Simulation summary

[GFN1-xTB (tight binding)] gallium arsenide (GaAs), uniaxial strain ε = +2% along [111]: lowest optical-branch frequency at the BZ center (negative for an imaginary mode) = 202.0 cm-1
[PBEsol] trigonal Cu2GaScO4 [P-3m1, trigonal]: lowest optical-branch frequency at the BZ center (negative for an imaginary mode) = 42.97 cm-1, mean clamped-ion dielectric constant = 6.064
[PBEsol] rhombohedral Sc2InAlO6 [R3, rhombohedral], at 2 GPa: lowest optical-branch frequency at the BZ center (negative for an imaginary mode) = 167.1 cm-1, mean clamped-ion dielectric constant = 4.475, directionally averaged long-wavelength refractive index = 2.115, birefringence (n_e − n_o) = -0.060
[PBE] PtSi [P213]: lowest optical-branch frequency at the BZ center (negative for an imaginary mode) = 51.54 cm-1
[PBE] cubic silver oxide [Pn-3m, cubic]: lowest optical-branch frequency at the BZ center (negative for an imaginary mode) = 38.71 cm-1
[PBE] trigonal Al3P2As [P3m1, trigonal], under uniaxial strain of +1% in the [0001] direction, other dimensions fixed: lowest optical-branch frequency at the BZ center (negative for an imaginary mode) = 54.13 cm-1, mean clamped-ion dielectric constant = 8.621
[PET-OMat-S (machine-learned potential)] hcp cobalt, at 10 GPa: lowest optical-branch frequency at the BZ center (negative for an imaginary mode) = 218.3 cm-1
[PET-OMat-S (machine-learned potential)] tetragonal Pb2GaVO6 [P4/mmm, tetragonal]: lowest optical-branch frequency at the BZ center (negative for an imaginary mode) = -361.6 cm-1
[PET-OMat-S (machine-learned potential)] CrB-type YSi [Cmcm]: lowest optical-branch frequency at the BZ center (negative for an imaginary mode) = 141.7 cm-1
[PBEsol] monoclinic Li2TaNbO6 [C2, monoclinic]: lowest optical-branch frequency at the BZ center (negative for an imaginary mode) = 67.94 cm-1
[PBEsol] cubic AgAu2Sn [F-43m, cubic]: lowest optical-branch frequency at the BZ center (negative for an imaginary mode) = 83.91 cm-1
[MACE-MPA-0+D3(BJ) (machine-learned potential)] trigonal CaZn2P2 [P-3m1, trigonal]: lowest optical-branch frequency at the BZ center (negative for an imaginary mode) = 97.89 cm-1
[SevenNet-l3i5 (machine-learned potential)] trigonal MgZnSe2 [P3m1, trigonal]: lowest optical-branch frequency at the BZ center (negative for an imaginary mode) = 38.82 cm-1
[PET-MAD-S 1.6 (machine-learned potential)] hexagonal VNbCN [P-6m2, hexagonal]: lowest optical-branch frequency at the BZ center (negative for an imaginary mode) = 192.6 cm-1
[PBEsol] cubic OsNi2Si [Fm-3m, cubic]: lowest optical-branch frequency at the BZ center (negative for an imaginary mode) = 166.3 cm-1
[PET-MAD-S 1.6 (machine-learned potential)] trigonal Mg3SSe2 [P-3m1, trigonal]: lowest optical-branch frequency at the BZ center (negative for an imaginary mode) = 95.04 cm-1